Simulation summary

Crystal, Symmetry, System, Method, Remark, Result, experimental value
Cu2La2O5(010), "Pbam, #55", -, r2SCAN, -, adsorption energy of the undissociated H2 molecule with the r²SCAN meta-GGA -0.10 eV, -
Ca8Y7Bi8InSe32, C2/m, -, HSEsol, -, formation enthalpy -1.5 eV atom⁻¹, -
ZnIn2TeS3, Pm, -, r2SCAN+rVV10, -, compression modulus 38 GPa, -
hexagonal GaInO3, -, -, r2SCAN+rVV10, -, electron density-of-states effective mass 0.23 mₑ; hole DOS mass 7.76 mₑ; smallest vertical gap to the next band up among states near the conduction band edge 1.93 eV; electron effective mass in the lightest direction 0.22 mₑ; effective electron mass m_n* in the direction of largest mass 0.23 mₑ; energy of the lowest opposite-spin conduction state above the conduction band minimum 0.00 eV, -
CuMn6(P3O10)(P2O7)2, P21/m, metal: Li, r2SCAN+U, -, lower limit of the electrochemical stability window vs. Li 3.01 V; gravimetric lithium storage capacity in the initial reduction step 51 mAh/g, -
In3Te2, "R-3m, #166", -, r2SCAN+rVV10, -, calculated VBM–CBM gap 0.0 eV, -
CoNa2GeO4, "Pc, #7", -, r2SCAN+U, the magnetic order is undecided, maximum atomic magnetic moment μ_max 2.50 μB; magnetization 0.33 T; min(E_non-FM) − E_FM 0.0 meV per magnetic atom, "CoNa2GeO4 (phase not stated): ordered moment = 3 μB (for Co, 1.2 K)"
wolframite-type scandium orthoniobate, "P2/c, #13", neutral Nb vacancy defect (v_Nb), r2SCAN, -, net magnetic moment of the vacancy supercell relative to the pristine supercell 1 μB, -
IrFe4(231), "I4/m, #87", -, r2SCAN, -, workfunction 4.4 eV, -
MoZrGe(112), "Pnma, #62", -, r2SCAN, -, surface energy 2.1 J/m^2, -
zincblende indium monophosphide, -, interstitial O (O_i), r2SCAN+rVV10, -, O binding energy (one added atom) 1.34 eV; volume occupied by a single inserted O atom 12.6 Å^3; M_tot(host cell + one O atom) − M_tot(host cell) 0.00 μB, -
La4Ba3O9(101), "Cc, #9", -, r2SCAN, -, surface energy 0.8 J/m^2, -
TaW3B4, Pmm2, -, PBEsol, -, formation enthalpy -0.5 eV atom⁻¹, -
L21 ZnCo2Ge, -, -, r2SCAN, -, volume 12 Å³ per atom, -
Cr2AlS4, "Fd-3m, #227", -, r2SCAN, -, formation enthalpy -1.1 eV atom⁻¹, -
MoV2Ti, "Immm, #71", -, r2SCAN, -, modulus of elasticity in shear 63 GPa; modulus of elasticity 167 GPa, -